Within DFT (PBEsol), Ti4RuFe3(110) (space group P4/mmm) (4.2 Å film) is found to have a surface energy per unit area of 2.67 J/m^2. RbBS2(11-20) (space group R-3c) (7.9 Å film) was studied in DFT (PBEsol), where its surface energy per unit area equals 0.22 J/m^2. RuCo2PtAl4(11-20) (space group R-3m) (4.1 Å film) was studied in DFT (r2SCAN) (remark: doubtful), where its surface energy per unit area equals 2.01 J/m^2. Within HSE03, CoPd2(001) (space group C2/m) (11.9 Å film) (remark: doubtful: it includes the strain energy of another functional's geometry) is found to have a surface energy per unit area of 1.02 J/m^2. Within EAM (force field), TiTaMo2(110) (space group P4mm) (8.9 Å film) is found to have a surface energy per unit area of 1.92 J/m^2. PbSe2(100) (space group I4/mcm) (6.4 Å film) was studied in hybrid DFT (HSE06) (remark: doubtful: it includes the strain energy of another functional's geometry), where its surface energy per unit area equals 0.31 J/m^2. CaY3Zr2N6(100) (space group C2/m) (14.2 Å film) was studied in r²SCAN+rVV10+SOC (remark: doubtful: it includes the strain energy of another functional's geometry), where its surface energy per unit area equals 1.54 J/m^2. Within SevenNet-l3i5 (machine-learned potential), Ni2AgSi(110) (space group P4/mmm) (7.7 Å film) is found to have a surface energy per unit area of 1.08 J/m^2. Within r²SCAN+SOC, NbAu2(10-10) (space group P6/mmm) (4.0 Å film) (remark: doubtful: it includes the strain energy of another functional's geometry) is found to have a surface energy per unit area of 1.88 J/m^2. Ga4AlP3Sb2(010) (space group Cm) (4.0 Å film) was studied in optPBE-vdW (remark: doubtful: it includes the strain energy of another functional's geometry), where its surface energy per unit area equals 0.57 J/m^2. ScNi2Cu4(101) (space group I4/mmm) (7.4 Å film) was studied in DFT (PBEsol), where its surface energy per unit area equals 2.03 J/m^2. Within hybrid DFT (HSE06), IrCo5Al6(010) (space group Cmmm) (6.1 Å film) (remark: doubtful: it includes the strain energy of another functional's geometry) is found to have a surface energy per unit area of 2.59 J/m^2. Y2IrNi(100) (space group P2_1/m) (15.6 Å film) was studied in DFT (PBEsol), where its surface energy per unit area equals 1.05 J/m^2. Within DFT (r2SCAN), the (010) surface of Sr2Ni2Sn2N (space group C2/m) (4.2 Å film) is found to have a surface energy per unit area of 1.00 J/m^2. Within DFT (r2SCAN), Y3Cu4Zn2(110) (space group C2/m) (3.9 Å film) is found to have a surface energy per unit area of 1.44 J/m^2. Within hybrid DFT (HSE06), Na6CdGe2(010) (space group C2/m) (10.4 Å film) (remark: doubtful: it includes the strain energy of another functional's geometry) is found to have a surface energy per unit area of 0.41 J/m^2. Within hybrid DFT (HSE06), Ra2Sn(111) (space group Fm-3m) (14.7 Å film) is found to have a surface energy per unit area of 0.28 J/m^2. The (001) surface of LaNiCu2 (space group P-1) (6.0 Å film) was studied in hybrid DFT (HSE06) (remark: doubtful: it includes the strain energy of another functional's geometry), where its surface energy per unit area equals 1.18 J/m^2. CsBiSTe(11-20) (space group R3m) (10.9 Å film) was studied in r²SCAN+D4, where its surface energy per unit area equals 0.35 J/m^2. Within AM05, the (100) surface of YNbN2 (space group Pnma) (8.4 Å film) (remark: doubtful: it includes the strain energy of another functional's geometry) is found to have a surface energy per unit area of 2.76 J/m^2. K2Na2HgAs2(11-20) (space group R-3m) (10.6 Å film) was studied in hybrid DFT (HSE06), where its surface energy per unit area equals 0.26 J/m^2. Within SOGGA, Pd2NiAu3Sn6(110) (space group C2/m) (12.1 Å film) (remark: doubtful: it includes the strain energy of another functional's geometry) is found to have a surface energy per unit area of 1.08 J/m^2. The (11-20) surface of Ag4Al3 (space group R-3m) (5.8 Å film) was studied in EAM (force field), where its surface energy per unit area equals 1.07 J/m^2. rock-salt GaTe(110) (10.2 Å film) was studied in HSE12s (remark: doubtful: it includes the strain energy of another functional's geometry), where its surface energy per unit area equals 0.41 J/m^2. Within hybrid DFT (HSE06), Mo4Rh5Zn(110) (space group P4/mmm) (3.9 Å film) (remark: doubtful: it includes the strain energy of another functional's geometry) is found to have a surface energy per unit area of 2.67 J/m^2. Within DFT (r2SCAN), TaNb2Si2(100) (space group P4/mbm) (10.0 Å film) is found to have a surface energy per unit area of 2.60 J/m^2. Within hybrid DFT (HSE06), Pb2SnSeTe2(11-20) (space group P3m1) (11.1 Å film) is found to have a surface energy per unit area of 0.29 J/m^2. Within DFT (PBEsol), the (100) surface of HfMn2P2 (space group I4/mmm) (3.8 Å film) is found to have a surface energy per unit area of 2.10 J/m^2. Sc3Sb2S(11-20) (space group P-3m1) (3.9 Å film) was studied in r²SCAN+SOC (remark: doubtful: it includes the strain energy of another functional's geometry), where its surface energy per unit area equals 0.87 J/m^2. Within DFT (PBEsol), In2Ga2P3As(010) (space group Cm) (8.1 Å film) is found to have a surface energy per unit area of 0.60 J/m^2. Within DFT (PBEsol), Na5InS4(100) (space group P2_1/m) (13.4 Å film) is found to have a surface energy per unit area of 0.41 J/m^2. AuCu2Zn(110) (space group Pmm2) (4.3 Å film) was studied in hybrid DFT (HSE06) (remark: doubtful: it includes the strain energy of another functional's geometry), where its surface energy per unit area equals 0.93 J/m^2.